{"compound": "InGaZnO4 quenched into the amorphous state at 3 K ps⁻¹", "system": "O atom (bonded to 3 Ga; 2.87 Å from the defect) at an O vacancy holding one H (charge -1; as H on metal; the missing O was bonded to 1 In and 2 Ga; nearest metals Ga at 1.6 Å, In at 1.6 Å, Ga at 2.2 Å, In at 3.1 Å and Ga at 3.6 Å)", "method": "HSE06 on r2SCAN geometries", "remark": "such values missed their lab check; a learned potential made the glass; metals trap two of the electrons, and in HSE06 such forms are almost never as stable as charge +1", "quadrupole coupling C_Q of ¹⁷O [MHz]": 6.13}